Simulation summary

SG4 predicts that triclinic AuSn2I7 in P-1, triclinic (remark: doubtful) has an effective mass of electrons of 0.38 mₑ.